Calculated properties

At the rVV10 level, SnH2F2 (P21, monoclinic) shows a cell parameter a of 5.241 angstrom, a b of 5.229 angstrom and a c-axis lattice parameter of 5.694 angstrom.
According to PBEsol, neutral V_Sc (next to 10 Al, 2 Sc and 2 Zn) in Sc2ZnAl3 (Pmm2, orthorhombic) (periodic cell with 36 atoms) has a N(E) within ~0.4 eV of E_F of 0.533 states/eV per atom.
At the HSE06 level, Ag2CdGeSe3Te (Cm, monoclinic) shows a computed lowest direct band-gap energy E_dir of 0.698 eV and a harmonic mean of the directional hole effective masses of 0.240 m_0.
According to PET-OMat-S (machine-learned potential), KAlSe2 (C2/c, monoclinic) has a mean atomic volume of 31.4 Å³ per atom.
At the r2SCAN level, the (010) facet of Cs2TiF4Cl2 (C2/m, monoclinic) (t_film = 3.4 Å) shows a VBM depth below vacuum of 7.18 eV.
At the SevenNet-0 (machine-learned potential) level, RbAgGaF6 (C2, monoclinic) (remark: doubtful; without LO-TO splitting) shows a highest-frequency Γ mode without LO–TO splitting of 445 cm⁻¹.
At the r2SCAN level, Co substituting for Pt in L12 TiPt3 (Pm-3m) (1 in 24) shows a cell parameter a of 3.907 angstrom, an average distance from the dopant site to its 12 nearest neighbors of 2.711 angstrom and a lattice volume change on a per-atom basis of -1.032 %.
At the r2SCAN level, Mg_Sn in L12 Pd3Sn (Pm-3m, cubic) (on 1 of 8 sublattice sites) shows a cell parameter a of 3.994 angstrom, an average distance from the dopant site to its 12 nearest neighbors of 2.816 angstrom and a lattice volume change on a per-atom basis of -0.627 %.